## orthorhombic La₂GaGe₃ (Pmm2)
r²SCAN results
ε″ (interband, 3 eV): 11
ε″ (interband, 5 eV): 7.6